At the hybrid DFT (HSE06) level, orthorhombic PbSn3Te4 in Cmmm (remark: doubtful) shows a CBM effective mass of 0.11 m0.